## Ba2CaMgCd2N2As2 (Cm)
HSE results
cell volume per atom: 22.1 Å^3/atom